First-principles data

formula & space group & system & functional & result \\
\hline
Sn$_{2}$Si$_{4}$C$_{3}$Ge$_{3}$ & P3m1, no. 156 & +1.6% uniaxial strain along [1-100], other dimensions held & rev-vdW-DF2 & density of states within about 0.4 eV of the Fermi level 0.174 states/eV per atom; energy relative to the unstrained cell 2.336 meV/atom; uniaxial stress, positive in tension 2.598 GPa \\
nickel indium antimonide Ni$_{4}$In$_{7}$Sb & R3m, no. 160 & -1.2% biaxial strain in the (0001) plane & LDA & density of states within about 0.4 eV of the Fermi level 0.399 states/eV per atom; energy relative to the unstrained cell 2.313 meV/atom; mean in-plane stress, positive in tension -1.858 GPa \\
WTaSSe$_{3}$ & Pm, no. 6 & -1.5% uniaxial strain along [100] & PBE+D3(BJ) & density of states within about 0.4 eV of the Fermi level 0.360 states/eV per atom; energy relative to the unstrained cell 2.483 meV/atom; uniaxial stress, positive in tension -2.559 GPa \\
AuMnS2 & R-3m & - & GGA-PBEsol & density of states within about 0.4 eV of the Fermi level 0.374 states/eV per atom; largest spin moment on one atom 1.868 μB \\